First-principles data

slab model of the antipolar orthorhombic Pbca HfO2 (210) surface (free-standing, 3 cation layers), 10.0 x 5.2 x 5.0 Å reference cell for hkl, uncovered surfaces; one-shot HSE06 on r²SCAN+rVV10 orbitals and geometries (remark: not checked against measurements); ΔE_bulk of the parent phase relative to the m-phase (P21/c) 56.9 meV per cation
gaseous LaCl2(NCO), name: dichloro(isocyanato)lanthanum; ωB97M-V//ωB97X-D3(BJ) (remark: not checked against measurements); ionization energy without geometry relaxation 10.62 eV; AIE 9.90 eV; VEA 1.29 eV; adiabatic electron affinity (AEA) 1.41 eV; vertical electron detachment energy of the anion 1.58 eV
bare Ta(110), reaction BuSH → SBu* + H* (by S-H scission; BuSH = butanethiol), 1.23 nm² cell; rev-vdW-DF2//r²SCAN+rVV10 (remark: not checked against measurements); adsorbed-product state energy with respect to the isolated reactants (with annealing of the surface) -4.18 eV
gas-phase reaction SnF2Cl2 → SnFCl2 + F; ωB97M(2)//PBE0-D3(BJ); bond strength as the dissociation enthalpy at T = 298 K 454.4 kJ/mol
Rh2Si(102) in #62, outer planes as cut: Si/Si/Si/Rh at depths of 0.0/0.1/0.2/0.4 Å, axes: 5.5 × 3.9 × 7.4 Å; r²SCAN+rVV10//rev-vdW-DF2 (remark: not checked against measurements); workfunction 4.81 eV
a-InGaZnO (In:Ga:Zn = 4:1:1), Ga atom (neighbours O at 1.88, 1.90, 1.92 and 1.96 Å; H at 1.79 Å; nearest metal In at 3.11 Å; 1.79 Å from the defect) at an O vacancy holding one H (charge +1; as H on metal; the missing O was bonded to 2 In, 1 Ga and 1 Zn; nearest metals Ga at 2.0 Å, Zn at 2.2 Å, In at 2.4 Å, In at 2.6 Å and In at 2.8 Å); HSE06 ΔSCF on r²SCAN geometries (remark: not checked against measurements; a learned potential made the glass; without the cell's charged background, about 0.2 eV higher per unit of positive charge); Ga 2p BE shift vs. mean Ga BE of the defect-free film -0.01 eV
Al8Mo3 in C2/m, Mo on Al's site paired with one Al vacancy, cell with β = 101°; r²SCAN (remark: this method missed its lab check on diffusion in compounds; a lower path may exist; uses lower magnetic states in which it wasn't relaxed; the path runs obliquely to this direction); c-axis migration barrier 2.60 eV; c-axis diffusion activation energy Q, E_f + E_m, stoichiometric composition at 300 °C 5.28 eV; c-direction migration barrier E_m (reference: lowest metastable intermediate on the path) 2.09 eV
H_i in a-Ga-Zn-O (Ga:Zn = 5:1), sample-averaged, E_F = CBM, ½H2 reference; HISS (remark: a learned potential made the glass; not checked against measurements); min. E_f over sites (charge state +1) -0.05 eV; defect formation energy at the lowest-energy site (q = -1, only the hydride counted for q = -1) -0.16 eV